r2SCAN predicts that the (1 0 0) facet of ZrNiGe (Pnma) (13.0 Å thick) has a vacuum work function of 4.53 eV.